Computed values

With r2SCAN meta-GGA, we obtain for rhombohedral CsIO₃ (cesium iodate) (R3m) (remark: signs depend on the cell's orientation) an electrons' part of the Pockels coefficient (r33) of -2.07 pm/V, an electrons' part of the Pockels coefficient (r51) of -1.88 pm/V, an electrons' part of the Pockels coefficient (r13) of -1.65 pm/V and an electrons' part of the Pockels coefficient (r22) of 1.08 pm/V. Calculations on tetragonal In₂SeTe₂ (I4₁md) with r2SCAN and r2SCAN+rVV10 (remark: signs depend on the cell's orientation) yield an electrons' part of the Pockels coefficient (r33) of -1.92 pm/V, an electrons' part of the Pockels coefficient (r13) of 1.17 pm/V and an electrons' part of the Pockels coefficient (r51) of 1.26 pm/V.